Computed values

Q: What does r²SCAN give for Cl trapped at a vacancy of Al in AuAl2 in Fm-3m (Cl next to 4 Au and 6 Al) (remark: not checked against measurements)?
A: The vacancy trapping energy of interstitial chlorine neglecting zero-point energy (positive when trapping is favorable) is 2.27 eV and the ZPE-corrected binding energy of interstitial chlorine to the vacancy (positive for attraction) is 2.26 eV.